Formula & Symmetry & Theory & Atomic volume [Å³ per atom] \\
\hline
ScIrH3 & Cmcm, #63 & r²SCAN & 9 \\
SrMg8Pt & P4/m, #83 & r²SCAN & 23 \\
Ir2PtBe4 & I4/mmm, #139 & r²SCAN+rVV10 & 10 \\
KTaTe2 & P6_3/mmc, #194 & r²SCAN & 28 \\
ThRh3C & Pm-3m, #221 & r²SCAN & 15 \\
GeSi2O6 & P4_2/mnm, #136 & r²SCAN & 8 \\
Zr8Rh9Sb9 & I-4m2 & r²SCAN & 21 \\
Li2BaGeS4 & I-42m, #121 & r²SCAN+rVV10 & 22 \\